Calculated properties

Q: What does PBEsol give for Heusler TiCu₂Al ((001) plane strained biaxially by +0.8%)?
A: The N(E) within ~0.2 eV of EF is 0.425 states/eV per atom, the average electron speed at the Fermi level is 4.941 10⁵ m/s, the E_strain is 0.567 meV per atom and the direction-averaged in-plane stress σip (positive for tension) is 1.006 GPa.

Task: estimate the PBEsol result for RuCo5 (P-62m).
Answer: mass per unit volume 10.19 g/cm³, ⟨dNN⟩ 2.460 Å, cell parameter a 4.311 Å, c 4.005 Å and Ru-site bond length averaged over the 12 nearest neighbours 2.487 Å

Task: estimate the PBEsol result for BaCuSn₃ (I4mm) (remark: without LO-TO splitting).
Answer: maximum zone-center phonon frequency (no LO-TO splitting) 179 cm^-1

Q: What does HSE12 give for Be₂Zn₂TeSe₃ (Pm) ((100) plane strained biaxially by -1%)?
A: The theoretical band gap is 2.63 eV.

Task: estimate the HSE06 result for Cu₆In₂N (Fm-3m).
Answer: lowest optical phonon frequency at Γ (imaginary shown as negative) 51.85 cm^-1

Task: estimate the r2SCAN result for hcp Ag ((11-20) plane strained biaxially by -1%).
Answer: lowest optical phonon frequency at Γ (imaginary shown as negative) 64.74 cm^-1

Task: estimate the SOGGA result for KLaS₂ (R-3m) (uniaxial strain ε = -1.5% along [1-100]).
Answer: lowest optical phonon frequency at Γ (imaginary shown as negative) 96.61 cm^-1

Task: estimate the HSE06 result for VTa2Nb2 (C2/m).
Answer: volume 17.1 A^3/atom